Computed values

Task: estimate the RPBE//rev-vdW-DF2 result for the reaction CH* → C* + H* on Si-terminated tetragonal WSi2(112) precovered with 4.8 F per nm² (1.24 nm² cell) (remark: the surface itself rearranges).
Answer: activation barrier from the adsorbed reactant 1.84 eV, reverse activation barrier from the separately adsorbed products 0.64 eV and energy of the transition state less that on the clean surface, both relative to the gas 0.08 eV

Task: estimate the DFT-r2SCAN result for an Rh atom inserted into amorphous In₂O₃ (charge +3, mean over cells) (remark: a learned potential made the glass; charge or spin leaves the guest in some cells).
Answer: Bader charge of Rh (at the transition state of migration) 1.29 e, net spin moment (at the transition state of migration) 1 μB, distance from Rh to its nearest atom (at the transition state of migration) 1.96 Å and strain energy of the glass (at the transition state of migration) 6.75 eV

Q: What does r²SCAN+rVV10 give for an isolated S adatom on the bare NiAl(110) surface (remark: this method missed its lab check on barriers)?
A: The hopping diffusion barrier in the easiest direction is 0.605 eV.

Q: What does r²SCAN+rVV10 on rescaled r²SCAN geometries give for the bound He–vacancy pair, with the vacancy on the C site, in cubic TaC (tantalum carbide) (Fm3̄m, #225) (He next to 3 Ta and 3 C, including the vacancy's formation, He taken from He gas, removed C referred to the pure element) (remark: not checked against measurements)?
A: The solution energy (without zero-point energy) is 4.49 eV and the solution energy (with zero-point energy from r2SCAN) is 4.57 eV.

Task: estimate the r²SCAN+rVV10 result for the band of the bend of OH bonded to Si (mixed with the Si-O stretch of OH bonded to Si; the lower in wavenumber of 2 such; one mode per cell) at the reacting site after the step O-H* + SiMe3(OEt) → O-SiMe2(OEt)* + CH4 on hydroxylated α-cristobalite SiO₂(101) (single silanols, 4.9 OH/nm²) (1.6 nm² cell) (remark: such values missed their lab check in r2SCAN+rVV10; the product may have lower forms).
Answer: harmonic wavenumber 887 cm-1

Q: What does HSE06//r²SCAN+rVV10 give for the removal of one surface atom as SiCl(g) on 4H-SiC(000-1), with one H on each top C atom, after replacing 12.2 H per nm² by Cl (0.98 nm² cell) (remark: not checked against measurements; a rebuilt layer, which a real surface needn't reach; an upper bound; on the hexagonally stacked one of this polytype's two terraces)?
A: The removal energy (at the easiest site found, with any ligands taken from the surface) is 6.15 eV.

Task: estimate the RPBE//rev-vdW-DF2 result for the reaction AlH3(N(CH3)3)* → AlH3* + N(CH3)3* on Al/Sc-terminated Al3Sc(111) precovered with 3.0 (Cp) per nm² (2.03 nm² cell) (remark: the surface itself rearranges; may include a further rebuilding of the surface; no saddle was found on the path).
Answer: energy of the proposed path's top above the adsorbed reactant 0.41 eV

Task: estimate the r²SCAN+rVV10 result for a Ge3≡Ge• dangling bond near the HfO₂/Ge(001) interface (0.7 Å into the Ge from interface 2, the lower (001) face of Ge against HfO2, total charge 0, reaction: among the atoms of Ge• + HCl, a step that breaks Ge-Ge, Hf-O and O-H and forms Ge-H and Hf-Cl) (remark: one path at one site in one model; a more direct path may be much lower; the end is hardly a minimum; the climb out of an intermediate well exceeds this barrier; more than one step, with one saddle converged; the products have a lower arrangement; not checked against measurements).
Answer: reverse barrier 0.00 eV

Task: estimate the DFT-HSE06 result for Li on Ga's site in zinc-blende GaP (F-43m) (charge -1, spin 1/2, about C3v symmetry, nucleus: Ga with 4 P at 2.34 to 2.38 Å, 2.34 Å from the atom with the most spin, mean of 3 alike) (remark: the isotropic part lacks core polarization).
Answer: principal ⁶⁹Ga hyperfine value (smallest in size) -48.5 MHz, principal ⁶⁹Ga hyperfine value (middle in size) -54.2 MHz and principal ⁶⁹Ga hyperfine value (largest in size) -57.9 MHz

Task: estimate the rev-vdW-DF2 result for C2H2 adsorbed on Si-terminated Mo3Si(110) precovered with 11.8 N per nm² (1.35 nm² cell) (remark: the surface itself rearranges; the layer rearranges into a higher form than its reference, and a lower one may exist; the layer has a lower arrangement that the search missed; may include a further rebuilding of the surface).
Answer: net Bader charge on the adsorbate -1.05 e, work function change on adsorption -0.17 eV and highest harmonic wavenumber of the adsorbate 3042 cm-1

Q: What does r²SCAN+rVV10 give for the reaction La-O + HF → La-F + H-O of one molecule with one La-O bond in La₂Hf₂O₇ in the amorphous state (at one 2.39 Å bond picked for a low transition state, with the attacked La bonded to 8 O, and the leaving O to 1 Hf and 2 La at angles of 100° and 115° to the bond, in the product) (remark: a learned potential made the glass; other bonds change too; the molecule falls apart with no barrier; the attacked bond doesn't fully break)?
A: The distance from the attacked La to the leaving O is 2.58 Å, the distance from the attacked La to the molecule's F is 2.94 Å, the distance from the molecule's F to the transferred H is 1.64 Å and the distance from the leaving O to the transferred H is 0.99 Å.

Q: What does DFT-r2SCAN give for Ni migration by the interstitial mechanism in anatase TiO2 (I41/amd) (path: the lowest for long-range travel, charge +2) (remark: not checked against measurements)?
A: The migration barrier is 0.64 eV.

Q: What does r²SCAN+rVV10 give for one He atom in La₂Si₂O₇ in the amorphous state (at one cell's lowest site, centred 2.72 Å from the nearest atom of the undisturbed glass, closest contact He to O 2.74 Å, at rest) (remark: a learned potential made the glass)?
A: The harmonic wavenumber of the guest with the glass held still (highest mode) is 220 cm-1 and the harmonic wavenumber of the guest with the glass held still (2nd highest mode) is 160 cm-1.

Q: What does HISS give for a vacancy on the N sublattice neighboring Ge at the Al position in wurtzite aluminum nitride (P6₃mc, #186) (net spin 0 μB at charge +2 and 1 μB at charge +1) (remark: such barriers missed their lab check, and real ones can be far lower)?
A: The Marcus capture barrier (electron capture at charge +2) is 0.89 eV, the classical capture barrier from the configuration-coordinate curves (hole capture at charge +1) is 2.42 eV and the Marcus capture barrier (hole capture at charge +1) is 1.49 eV.

Q: What does DD-PBE0 on HSE06 geometries give for W at the Hf position neighboring Si at the Hf position in monoclinic hafnium oxide (P2₁/c, #14) (charge 0, spin 1, about C1 symmetry)?
A: The net spin on all the Hf atoms is 0.06 electrons, the net spin on all the O atoms is 0.42 electrons, the net spin on all the Si atoms is 0.01 electrons and the net spin on all the W atoms is 1.52 electrons.

Task: estimate the HISS result for near-interface O vacancy in Si₂N₂O/Si(001) (4.0 Å into the amorphous Si2N2O from interface 1, at a site bonded to 2 Si) (remark: one site in one model; shallow levels aren't counted).
Answer: stable charge across the gap of Si 0.00 e

Q: What does harmonic transition-state theory on optB88-vdW//rev-vdW-DF2 give for the reaction Mo(PhEt)2* → Mo(PhEt)* + PhEt* on Mo(110) precovered with 9.1 CO per nm² (1.75 nm² cell, PhEt: ethylbenzene) (remark: the same calculation in rev-vdW-DF2 missed its lab check on clean surfaces' barriers; includes a transfer of charge that depends on the cell, and is probably overstated; the path may rise further; only an estimate, as no saddle converged; may be too fast, as any rise to the separated fragments isn't counted)?
A: The log10 of the forward rate constant in s⁻¹ (200 °C) is -2.1, the log10 of the forward rate constant in s⁻¹ (300 °C) is 0.2 and the log10 of the forward rate constant in s⁻¹ (400 °C) is 1.8.

Q: What does rev-vdW-DF2 give for an ordered monolayer of the alkyne C8H6 (R-C≡CH → RCC* + ½ H2, R = phenyl) on uncoated TiN(100) substrate (remark: not checked against measurements; a small difference, which magnifies errors)?
A: The reaction energy per added molecule (on going from 3.20 to 3.74 per nm², negative if favourable) is -0.5 eV and the reaction energy per added molecule (on going from 3.74 to 4.48 per nm², negative if favourable) is -0.7 eV.

Task: estimate the DFT-HSE06 result for Ta at the Ga position in zinc-blende gallium arsenide (charge +1, spin 1/2, about D2d symmetry, nucleus: As with 3 Ga at 2.48 to 2.50 Å and 1 Ta at 2.50 Å, 2.5 Å from the atom with the most spin, mean of 4 alike) (remark: the isotropic part lacks core polarization; in a test radical the isotropic part was over 25% off the all-electron value).
Answer: isotropic ⁷⁵As hyperfine coupling a -45.4 MHz and axial ⁷⁵As hyperfine coupling b (A∥ = a + 2b) -3.69 MHz

Task: estimate the RPBE + harmonic transition-state theory on rescaled rev-vdW-DF2 geometries and vibrations result for inward diffusive transport of N at the mixed Si–Ti termination of TiSi(210) (axes b < c < a, the most weakly bound atom of an adsorbed layer of 10.3 N atoms/nm² (10 per cell), with the others left on the surface, from its most stable site up to 2.15 Å deep to that 2.15 to 4.3 Å deep) (remark: not checked against measurements; the layer reconstructs the surface, and other reconstructions may be lower).
Answer: log10 of the rate constant in s⁻¹ (200 °C) -6.4, log10 of the rate constant in s⁻¹ (300 °C) -3.0 and log10 of the rate constant in s⁻¹ (400 °C) -0.6

Task: estimate the HSE06 on r²SCAN geometries result for a Ga atom (bonded to 5 O; 2.91 Å from the defect) at an O vacancy holding one H (charge -1; as H on metal; the missing O was bonded to 3 Ga; nearest metals Ga at 2.0 Å, Ga at 2.0 Å, Ga at 2.6 Å, Ga at 2.7 Å and Ga at 3.0 Å) in Ga₂O₃ in the amorphous state (remark: such values missed their lab check; a learned potential made the glass; metals trap two of the electrons).
Answer: quadrupole coupling C_Q of ⁷¹Ga 13.1 MHz

Q: What does DFT-HSE06 give for Sb on Al's site in MgAl2O4 spinel (Fd-3m)?
A: The highest stable charge is 2 e and the lowest stable charge is -4 e.

Task: estimate the DFT-PBEsol result for Hf₀.₅Zr₀.₅O₂ (polar orthorhombic, No. 29) doped with Ca and Ta on 3.12% and 6.25% of the cation sites respectively (stress-free, one quasi-random Zr15Hf14Ta2CaO64 cell, single domain, axis 1 the long one and 3 along the polarization as counted from fluorite) (remark: not checked against measurements).
Answer: elastic constant C44 84 GPa, elastic constant C55 86 GPa and elastic constant C66 124 GPa

Q: What does HSE06 ΔSCF on r²SCAN geometries give for Zr at the Al position neighboring Hf at the Al position in sapphire (alumina) (charge 0, atom: Hf with 6 O at 2.06 to 2.15 Å and 1 Zr at 2.60 Å, part of the defect) (remark: such values missed their lab check, which had only other elements; the frozen core may make Hf's shifts 10 to 20% too large; less sure, as charge may have moved towards the hole)?
A: The core-level Hf 4f binding-energy shift (relative to Hf on Al's site at charge +1) is -2.93 eV.

Task: estimate the DFT-HSE06 result for F_O in amorphous In-Ga-Zn-O (In:Ga:Zn = 1:3:2) (at an O site originally bonded to Ga at 1.85 Å, Ga at 1.87 Å, Ga at 1.89 Å) (remark: a learned potential made the glass; not checked against measurements; one site in one model).
Answer: Fermi level, counted upwards from the conduction band minimum, at which the ion takes two electrons and parts into a neutral O vacancy and a distant ion (charge +1) 0.14 eV

Q: What does detailed balance with unit sticking on optB88-vdW//rev-vdW-DF2 give for the C₂H₄ adsorbate on Rh(100) (remark: the same calculation in rev-vdW-DF2 missed its lab check on binding energies)?
A: The log10 of the desorption rate constant in s⁻¹ (200 °C) is 1.7, the log10 of the desorption rate constant in s⁻¹ (300 °C) is 4.2 and the log10 of the desorption rate constant in s⁻¹ (400 °C) is 5.9.

Q: What does rev-vdW-DF2 give for HfSSe on HfSe₂ with the S plane at the interface (S-Hf-Se upward), sliding from AbC AbC to AbC BcA stacking (sites lettered from the bottom, anions in capitals, strained to a common lattice) (remark: not checked against measurements)?
A: The lattice constant is 3.703 Å, the change in the electrostatic potential step (vacuum above minus below) is -60.1 mV and the switchable 2D polarization (half the magnitude of the change in the vertical dipole per area) is 0.266 pC/m.

Q: What does optB88-vdW on rev-vdW-DF2 geometries give for an ordered monolayer of the phosphonic acid C11H23O3P (R-PO(OH)2 → RPO3H* + H*, R = undec-10-enyl, H* on a surface anion) on clean wz-ZnO(101̄0) surface (remark: this kind of calculation missed its lab check; at one density or more, a proton has passed between the heads, so the equation gives their average form; at one density or more, protons moved, so the layer isn't quite the equation's product)?
A: The packing density with the lowest energy per molecule (out of 2.39, 2.98 and 3.98) is 2.98 molecules/nm².

Task: estimate the ωB97M-V//ωB97X-D3(BJ) result for W(OH)F₅ + H₂O → W(OH)₂F₄ + HF (gas-phase protonolysis) (remark: this method missed its lab check on transition metals' reaction enthalpies).
Answer: reaction enthalpy at 298 K 21.4 kJ/mol, Gibbs energy of reaction at 100 °C and 1 bar 24.3 kJ/mol, Gibbs energy of reaction at 200 °C and 1 bar 24.5 kJ/mol, Gibbs energy of reaction at 300 °C and 1 bar 24.5 kJ/mol and Gibbs energy of reaction at 400 °C and 1 bar 24.3 kJ/mol

Q: What does DFT-r2SCAN give for vacancy-mediated migration of Pt in orthorhombic Ni₂Si (dinickel silicide) (Pnma, #62) (on Ni's site, paired with a vacancy of Ni, axes b < a < c)?
A: The Bader charge of Pt (at the transition state) is -1.64 e, the magnetic moment of Pt (at the transition state) is 0 μB, the relaxation volume (at the transition state) is 5.7 Å³, the shortest Pt-Si distance (at the transition state) is 2.32 Å and the shortest Pt-Ni distance (at the transition state) is 2.62 Å.

Q: What does r²SCAN molecular dynamics give for the recoil ejection of F from the surface of MgO(100) after 0.7 per nm² O-to-2 F replacements on the bare surface (kick along the outward normal to the F atom, which has 2 F-Mg bonds to the surface and is outermost, 1.41 nm² cell at 0 K) (remark: not checked against measurements; it probably comes clear as an ion, and the cost of making it neutral is counted; from the kinematics of one elastic head-on hit from behind, so not a sputtering threshold)?
A: The minimum He ion energy to give the threshold recoil is 12.4 eV, the minimum Ne ion energy to give the threshold recoil is 7.12 eV, the minimum Ar ion energy to give the threshold recoil is 8.14 eV, the minimum Kr ion energy to give the threshold recoil is 11.8 eV, the minimum Xe ion energy to give the threshold recoil is 16.1 eV and the minimum electron energy to give the threshold recoil is 58.3 keV.

Task: estimate the DFT-HSE06 result for a substitutional Te impurity neighboring a substitutional Bi impurity in diamond cubic silicon (Fd3̄m, #227) (in its lowest form at each charge) (remark: the pair may not be bound).
Answer: relaxation volume (charge +3, Fermi level at the valence band top) 28.9 Å³, relaxation volume (charge +3, Fermi level at the conduction band bottom) 20.3 Å³, slope of the formation energy with tensile biaxial strain in the (001) plane (charge +3, Fermi level at the valence band top) -222 meV/%, slope of the formation energy with tensile strain under uniaxial stress along [110] (charge +3, Fermi level at the valence band top, minimum over orientations) -111 meV/% and slope of the formation energy with tensile strain under uniaxial stress along [110] (charge +3, Fermi level at the valence band top, maximum over orientations) -97 meV/%